Computed values

## SrLa2O4 (space group R-3m)
r2SCAN+U results
crystallographic density D_x: 6.04 g/cm^3
formation energy ΔE_cp relative to the most competing phases: 22 meV/atom

## cubic Co4B6O13 (space group No. 217)
hybrid DFT (HSE06) results
theoretical lowest direct bandgap: 4.70 eV
crystallographic density D_x: 4.05 g/cm^3

## orthorhombic RhSe2(001) slab (space group No. 62)
DFT (r2SCAN) results
γ_surf: 0.57 J/m²

## trigonal Ag3O(10-10) slab (space group No. 162)
DFT (r2SCAN) results
E_vac − E_F: 4.98 eV